V<sub>2</sub>HgRb<sub>2</sub>O<sub>7</sub> [R-3m]
functional: HSE06 hybrid DFT
computed lowest direct bandgap: 4.69 eV
computed electronic band gap E<sub>g</sub> with SOC included: 4.53 eV
computed smallest direct gap including spin–orbit coupling (SOC): 4.62 eV

AgCaSb [P6<sub>3</sub>/mmc]
functional: HSE06 hybrid DFT
computed lowest direct bandgap: 0.82 eV
computed electronic band gap E<sub>g</sub> with SOC included: 0.00 eV

CoCeCsSe<sub>3</sub> [Cmcm]
functional: HSE06 hybrid DFT
computed lowest direct bandgap: 1.55 eV

OsCs<sub>2</sub>Cl<sub>5</sub>F [I4mm]
functional: HSE06 hybrid DFT
computed lowest direct bandgap: 1.86 eV

Y2O2(SO4) [I-42m]
functional: HSE06 hybrid DFT
computed lowest direct bandgap: 7.21 eV
computed electronic band gap E<sub>g</sub> with SOC included: 7.04 eV

ordered Na<sub>0.5</sub>Li<sub>0.5</sub>FeSi<sub>2</sub>O<sub>6</sub> [C2]
functional: r2SCAN+U
computed lowest direct bandgap: 2.91 eV

AgCs<sub>2</sub>SbI<sub>6</sub> [Fm-3m]
functional: r2SCAN+rVV10
computed lowest direct bandgap: 1.65 eV
computed electronic band gap E<sub>g</sub> with SOC included: 0.46 eV

IrGaO<sub>4</sub> [I4<sub>1</sub>md]
functional: HSE06 hybrid DFT
computed lowest direct bandgap: 1.29 eV

KGaAsH [P3m1]
functional: HSE06 hybrid DFT
computed lowest direct bandgap: 1.89 eV
computed electronic band gap E<sub>g</sub> with SOC included: 1.79 eV

PuMg<sub>3</sub>N<sub>4</sub> [P2/c]
functional: HSE06 hybrid DFT
computed lowest direct bandgap: 1.79 eV

Zn<sub>6</sub>O<sub>11</sub>B<sub>3</sub>H [R3c]
functional: HSE06 hybrid DFT
computed lowest direct bandgap: 4.85 eV
computed electronic band gap E<sub>g</sub> with SOC included: 4.75 eV

Al<sub>2</sub>AuCuO<sub>4</sub> [P-6m2]
functional: HSE06 hybrid DFT
computed lowest direct bandgap: 2.83 eV
computed electronic band gap E<sub>g</sub> with SOC included: 2.12 eV
computed smallest direct gap including spin–orbit coupling (SOC): 2.50 eV